First-principles data

[optB86b-vdW on r²SCAN geometries] NiAl [Pm-3m, no. 221], Y diffusion by exchange with a vacancy, on Al's site, paired with a vacancy of Al (remark: not checked against measurements; in the lowest pair an atom of Ni has filled the Al vacancy and left its own site empty): Eb(solute–vacancy), with Eb > 0 for attraction = 0.82 eV
[RPBE//rev-vdW-DF2] elementary step Co(CH2CHCH2)(CO)3* → Co(CH2CHCH2)(CO)2* + CO* on CoSi(100) (Co/Si termination) precovered with 5.1 CH3 per nm², 1.56 nm² cell (remark: the clean surface's value is doubtful): ΔΔE_TS (covered − clean, each vs. gas phase) = 1.48 eV
[PBEsol ΔSCF on r²SCAN+rVV10 geometries] α-quartz SiO2(0001) with 9.7 geminal silanols per nm², In atom (in C2H6In; bonded to 2 C, and to 2 O of the surface) of the adsorbed product of the step O-H* + InMe3 → O-InMe2* + CH4, coverage 0.70 per nm² (remark: its lab check passed, but had no case like this; its calibration, in a metal, may not carry over; the product may have lower forms): BE(In 3d5/2) relative to E_vac of the surface prior to adsorption (single-line experimental calibration) = 450.46 eV
[HSE06 hybrid DFT] 2H-WS2 [P6_3/mmc, no. 194], F interstitial defect (F_i), with the pure elements as reservoirs (remark: a lower state may be missing; not checked against measurements): defect formation energy at the valence band maximum (q = -1) = 0.12 eV
[rev-vdW-DF2] the reaction Co(iPr-dad)2* → Co(CH3CH(CH3)NCHCNCH(CH3)CH3)(iPr-dad)* + H* on Si-terminated CoSi2(111) precovered with 6.1 Co per nm², 1.49 nm² cell, iPr-dad: 1,4-diisopropyl-1,4-diazabutadiene (remark: this method missed its lab check on clean surfaces' barriers; it binds differently on the clean surface): ΔΔE_TS (covered − clean, each vs. gas phase) = -2.74 eV
[HSE06 ΔSCF on r²SCAN geometries] gallium zinc oxide (amorphous, 2 Ga per 1 Zn), O atom (neighbours Ga at 1.83 Å (which has 4 O), Ga at 1.87 Å (4 O), Zn at 1.94 Å (3 O); 2.61 Å from the defect) at interstitial H (charge -1; as H on metal; nearest metals Zn at 1.6 Å, Zn at 1.7 Å, Zn at 2.8 Å, Ga at 3.0 Å and Zn at 3.1 Å) (remark: not checked against measurements; a learned potential made the glass; usually not the lowest form at this charge; without the cell's charged background, about 0.2 eV higher per unit of positive charge): core-electron binding energy shift ΔCEBE of O 1s from the O mean in the defect-free film = 0.13 eV
[ωB97M-V/SMD//B3LYP-D4] aqueous GaF2(H2O)-OGa(OH)2(H2O) + F⁻ reaction (Ga–O cleavage, Ga2O3 cluster model), 3 further explicit waters, etchant at 1 mol/L, a path on which the metal first binds the new group (remark: this method missed its lab check; the metal has fewer neighbors than in many solids, so may react far more easily than its film; the metal may hold too few waters; ωB97M-V's barriers on metals are below measured ones; forms with a further bridge, which can be much lower, were left out): ΔΔG‡_solv (continuum model, 25 °C) = 25.6 kJ mol⁻¹, zero-point energy contribution to the Gibbs free energy of activation at 25 °C = -4.4 kJ mol⁻¹, thermal enthalpy contribution to the Gibbs free energy of activation at 25 °C = -0.2 kJ mol⁻¹, entropic barrier −TΔS‡ at 25 °C = -2.3 kJ mol⁻¹
[PBE0-D3(BJ)/SMD//B3LYP-D4] F⁻ attack on SiF3-CH2CH2SiH3 (a cluster representing SiC or SiCO) with Si–C cleavage in water, 3 further explicit waters, etchant at 1 mol/L, associative path (remark: this method missed its lab check): Gibbs energy of activation at 25 °C taken as the largest increase from the reactants or any preceding minimum on or off the reaction path = 123.0 kJ mol⁻¹, lg(k/s⁻¹) per bond from Eyring theory at 25 °C and c(etchant) = 1 mol/L = -8.7
[r²SCAN molecular dynamics] fluorinated monoclinic HfO2(001), with 7.6 bridging F per nm², then modified (added HF: 5.7 per nm²), recoil ejection of H2O from the surface, kick along the outward normal to the group H2O as a whole, which has 1 O-Hf bond to the surface and whose O lies 0.31 Å below the highest atom, 1.06 nm² cell at 0 K, one trajectory after a recoil of 1.552 eV (remark: may be off, as the trajectory didn't conserve energy well): restoring force on H2O at 13.3 fs = 1.08 eV/Å, restoring force on H2O at 29.8 fs = 0.60 eV/Å, restoring force on H2O at 50.8 fs = 0.32 eV/Å, restoring force on H2O at 73.3 fs = 0.18 eV/Å, restoring force on H2O at 100.3 fs = 0.12 eV/Å, restoring force on H2O at 130.3 fs = 0.04 eV/Å
[DD-r²SCAN] bixbyite In2O3 [Ia-3], As on O's site, net spin 0 μB at charge +5 and 1 μB at charge +4, in a metastable form at charge +5 (remark: it has rearranged away from the named sites; one charge is never the lowest (negative U); an unsure charge correction; one vibration describes it poorly; from an extrapolated curve; such barriers missed their lab check, and real ones can be far lower): classical electron capture barrier at charge +5 from the configuration coordinate diagram = 0.30 eV, Marcus barrier height for electron trapping at the defect with charge +5 = 0.04 eV
[PBE0-D3(BJ)//ωB97X-D3(BJ)] gas-phase dissociation Si(OMe)3(dmae) → Si(OMe)2(dmae) + OCH3, dmae: 2-dimethylaminoethoxo (remark: not checked against measurements): bond cleavage energy at 0 K = 4.82 eV
[DD-PBE0 + transition-state theory with r²SCAN prefactors] O at an interstitial site in amorphous In-Zn oxide (In:Zn = 1:2 at. ratio), mean over sites (remark: a learned potential made the glass; not checked against measurements; it may sooner change its charge at most sites; a lower hop is often missed): log₁₀(k/s⁻¹) for lowest-barrier transfer of the O–O bond to a new O pair, q = 0, 100 °C = -6.4, log₁₀(k/s⁻¹) for lowest-barrier transfer of the O–O bond to a new O pair, q = 0, 250 °C = -0.7, log₁₀(k/s⁻¹) for lowest-barrier transfer of the O–O bond to a new O pair, q = 0, 400 °C = 2.5